Calculated properties

HSE12s+SOC gives Zr2N (P-3m1) a DOS near EF (about ±0.2 eV) of 0.751 states/eV per atom and a Fermi velocity averaged over the Fermi surface of 3.044 10⁵ m/s.

DFT (LDA) gives Tl2CuSbS4 (I-42m) a DOS near EF (about ±0.2 eV) of 0.340 states/eV per atom.

DFT (LDA) predicts that In2TeSe (P4mm) has a DOS near EF (about ±0.2 eV) of 0.395 states/eV per atom and a Fermi velocity averaged over the Fermi surface of 9.190 10⁵ m/s.

MS-B86bl predicts that CaTi2Pt2 (I4/mmm) (on the lattice of CaZr2Pt2) has a DOS near EF (about ±0.2 eV) of 0.649 states/eV per atom.

DFT-HSE06 predicts that In4HgSeTe2 (P2/m) (at 4 GPa) (remark: doubtful: differences from other cells or methods may come from unequal k-meshes, smearings or other settings) has a DOS near EF (about ±0.2 eV) of 0.322 states/eV per atom.

DFT (LDA) gives LaLu2Zn (P4mm) a DOS near EF (about ±0.2 eV) of 1.085 states/eV per atom and a Fermi velocity averaged over the Fermi surface of 2.927 10⁵ m/s.

DFT-PBEsol gives CoSi2 (I4/mcm) a DOS near EF (about ±0.2 eV) of 0.343 states/eV per atom.

DFT-PBEsol predicts that BaSrAuGe (R3m) (on the lattice of BaSrCuGe) has a DOS near EF (about ±0.2 eV) of 0.728 states/eV per atom, a Fermi velocity averaged over the Fermi surface of 3.252 10⁵ m/s, a polarization-averaged intraband plasma energy of 2.933 eV, an unscreened plasma energy in the basal plane of 3.381 eV, an unscreened plasma frequency along c of 1.712 eV and a ⟨ρλ⟩ (orientational average) of 24.34 10⁻¹⁶ Ω m².